Calculated properties

## gallium mononitride, gallium-site beryllium paired with an interstitial fluorine atom, charge -1, spin 1/2, about Cs symmetry, nucleus: Ga with 4 N at 1.87 to 1.96 Å, 1.87 Å from the atom with the most spin
r2SCAN on HSE06 geometries results
remark: the isotropic part lacks core polarization; in a test radical the isotropic part was over 25% off the all-electron value
A_iso(⁶⁹Ga): -103 MHz
⁶⁹Ga anisotropic hyperfine parameter b (A∥ = a + 2b): 1.47 MHz

## beta-Ga2O3 (C2/m), Ca on Ga's site next to In on Ga's site, charge 0, spin 1/2, on the Ga site with 6 O at a mean 2.00 Å and the Ga site with 6 O at a mean 2.00 Å, about C1 symmetry, nucleus: Ga with 4 O at 1.81 to 1.90 Å, 1.9 Å from the atom with the most spin
PBEsol on HSE06 geometries results
remark: the isotropic part lacks core polarization
A_iso(⁶⁹Ga): -54.8 MHz
⁶⁹Ga anisotropic hyperfine parameter b (A∥ = a + 2b): 1.67 MHz

## gallium monoarsenide, interstitial iridium atom, charge +2, spin 1/2, about Cs symmetry, nucleus: Ga with 4 As at 2.46 to 2.47 Å, 4.14 Å from the atom with the most spin
r2SCAN on HSE06 geometries results
remark: rough, as it's sensitive to the k-mesh; the isotropic part lacks core polarization; in a test radical the isotropic part was over 25% off the all-electron value
A_iso(⁶⁹Ga): 96.3 MHz
⁶⁹Ga anisotropic hyperfine parameter b (A∥ = a + 2b): 6.52 MHz